With DD-r²SCAN, we obtain for C on the O site complexed with an interstitial H atom in monoclinic HfO2 in P2_1/c (O site type: 4 × Hf at mean 2.20 Å, spin polarization 1 μB at q = -2 and 0 μB at q = -3) (remark: one charge is never the lowest (negative U); the pair isn't bound at some charges; the host also self-traps holes; from an extrapolated curve; such barriers missed their lab check, and real ones can be far lower) a classical capture barrier from the configuration-coordinate curves (hole capture at charge -3) of 2.06 eV.

Calculations on B on the Si site complexed with the C vacancy in 4H-SiC in P6_3mc (at the hexagonal C site and the quasi-cubic Si site, total magnetic moment 0 μB (charge +1) and 1 μB (charge 0), metastable state of charge +1) with hybrid DFT (HSE06) (remark: from an extrapolated curve; such barriers missed their lab check, and real ones can be far lower) yield a classical capture barrier from the configuration-coordinate curves (electron capture at charge +1) of 0.37 eV.

Calculations on a substitutional Co dopant in diamond cubic Si (N↑ − N↓ equivalent to 1 μB at q = 0 and 2 μB at q = -1) with HISS (remark: may be a broken-symmetry spin state; from an extrapolated curve; such barriers missed their lab check, and real ones can be far lower) yield a classical capture barrier from the configuration-coordinate curves (electron capture at charge 0) of 0.87 eV and a classical capture barrier from the configuration-coordinate curves (hole capture at charge -1) of 1.00 eV.

With DFT (r2SCAN), we obtain for W on Ga's site in zinc-blende GaP in F-43m (net spin 2 μB at charge +1 and 1 μB at charge 0) (remark: such barriers missed their lab check, and real ones can be far lower) a classical capture barrier from the configuration-coordinate curves (hole capture at charge 0) of 1.83 eV and a Marcus capture barrier (hole capture at charge 0) of 1.67 eV.

Calculations on a substitutional Os dopant in diamond-cubic Ge in Fd-3m (N↑ − N↓ equivalent to 0 μB at q = 0 and 1 μB at q = -1) with DFT (r2SCAN) (remark: one charge would lose its carrier to a band; depends on the cell's size; such barriers missed their lab check, and real ones can be far lower) yield a classical capture barrier from the configuration-coordinate curves (electron capture at charge 0) of 0.18 eV and a Marcus capture barrier (electron capture at charge 0) of 0.22 eV.

With DFT (r2SCAN), we obtain for the O vacancy in ZrHfO4 in Pc (at an O site coordinated by 2 Hf and 2 Zr (mean distance 2.19 Å), magnetic moment 1 μB in charge state +1 and 0 μB in charge state 0, metastable configuration in charge state +1) (remark: such barriers missed their lab check, and real ones can be far lower) a classical capture barrier from the configuration-coordinate curves (electron capture at charge +1) of 0.09 eV and a Marcus capture barrier (electron capture at charge +1) of 0.07 eV.

With DFT (r2SCAN), we obtain for Se on the N site in beta-Si3N4 in P6_3/m (N site in a shell of 3 Si, mean radius 1.73 Å, charge states +1 and 0 with net moments of 0 μB and 1 μB respectively, the +1 state being metastable) (remark: one charge is never the lowest (negative U); one vibration describes it poorly; such barriers missed their lab check, and real ones can be far lower) a classical capture barrier from the configuration-coordinate curves (hole capture at charge 0) of 0.18 eV.

With hybrid DFT (HSE06), we obtain for Na on the Ga site in α-GaN (N↑ − N↓ equivalent to 3 μB at q = +1 and 2 μB at q = 0) (remark: the spin is unsure; from an extrapolated curve; such barriers missed their lab check, and real ones can be far lower) a classical capture barrier from the configuration-coordinate curves (hole capture at charge 0) of 0.00 eV.

With hybrid DFT (HSE06), we obtain for a substitutional Ga dopant in diamond (C) (N↑ − N↓ equivalent to 2 μB at q = +1 and 1 μB at q = 0) (remark: the carrier changes its orbital on the way; such barriers missed their lab check, and real ones can be far lower) a classical capture barrier from the configuration-coordinate curves (hole capture at charge 0) of 0.01 eV and a Marcus capture barrier (hole capture at charge 0) of 0.02 eV.

With hybrid DFT (HSE06), we obtain for a vacancy of O in α-Al2O3 in R-3c (net spin 1 μB at charge -1 and 0 μB at charge -2) (remark: one charge is never the lowest (negative U); such barriers missed their lab check, and real ones can be far lower) a classical capture barrier from the configuration-coordinate curves (electron capture at charge -1) of 0.24 eV and a Marcus capture barrier (electron capture at charge -1) of 0.22 eV.

With DFT (r2SCAN), we obtain for an interstitial F atom in m-ZrO2 (M_tot = 1 μ_B at q = 0, M_tot = 0 μ_B at q = -1, metastable state at q = 0) (remark: the host also self-traps holes; from an extrapolated curve; such barriers missed their lab check, and real ones can be far lower) a classical capture barrier from the configuration-coordinate curves (hole capture at charge -1) of 0.08 eV and a Marcus capture barrier (hole capture at charge -1) of 0.10 eV.

Calculations on Mg on Ga's site in beta-Ga2O3 in C2/m (on the Ga site with 6 O neighbours at a mean 2.00 Å, net spin 2 μB at charge +1 and 1 μB at charge 0, in a metastable form at charge 0) with hybrid DFT (HSE06) (remark: the carrier changes its orbital on the way; the host also self-traps holes; from an extrapolated curve; such barriers missed their lab check, and real ones can be far lower) yield a classical capture barrier from the configuration-coordinate curves (hole capture at charge 0) of 0.10 eV and a Marcus capture barrier (hole capture at charge 0) of 0.10 eV.